Compound  Space group  Functional  Energy change from FM to the most stable non-FM ordering [meV per magnetic atom]
Li2CrMn2As3  R-3m  DFT-r2SCAN  -144
V3NF5  Pmn21  DFT-r2SCAN  -5
monoclinic CoCrO(AsO4)  C2/c  r2SCAN+U  -11
monoclinic ZnNi3Fe2O8  Cm  DFT-r2SCAN  -118
Ni9O10  C2/m  r2SCAN+U  -64
MgCoO2  C2/c  r2SCAN+U  -33
tetragonal Fe3O4 (iron(II,III) oxide)  I4_1/amd  r2SCAN+U  -102.4
triclinic Ca2Fe3O8  P-1  DFT-r2SCAN  -165